Calculated properties

Hf2Fe7 in C2/m, neutral Hf vacancy, 36-atom cell, Hf-rich by r2SCAN => ΔE_f 4.49 eV
Al12 W1 in Im-3, #204, Li incorporated on the Al sublattice, 1-in-48 replacement by r2SCAN+SOC (remark: doubtful: it includes the strain energy of another functional's geometry) => ΔE_sub 0.51 eV
N2 O6 Pd1 in P2_1/c, #14, ultrathin sheet, 1L by LDA => ionization energy 7.26 eV
Pt8 Ti1, (100)-cut slab, thickness of about 8 Å, with substitution of the outermost Pt by Pd by LDA => work function Φ 5.09 eV
SnMoSe4 in Cm, sheet, 1 layer by r2SCAN+rVV10 => calculated electronic band gap 0.00 eV
Hf5AlSn2 in C2/c, Ta substituting for Hf (15-fold site), 1 in 20 by rev-vdW-DF2 (remark: doubtful: it includes the strain energy of another functional's geometry) => ΔE_sub 0.67 eV
MnHfAs2O8 in I-4m2, neutral Mn-on-As antisite (site 2 of 2), 36-atom cell by GW (G0W0@r2SCAN) (remark: not the ground state; doubtful) => calculated largest energy gap near the Fermi level 2.118 eV
Al2 Lu1 Ni1 in Cmcm, #63, (0 0 1) face, thickness t = 6.8 Å by HSE06 (remark: doubtful: it includes the strain energy of another functional's geometry) => surface formation energy 1.94 J m-2